Calculated properties

1. Ti₃IrCo₂(101̄0) slab (P3̄m1), 7.3 Å film: PBEsol (remark: doubtful) largest spin moment on one atom 0.119 μB
2. K2NaCrF6 (Fm-3m), (110) surface, 11.7 Å film: HSE06 largest spin moment on one atom 2.573 μB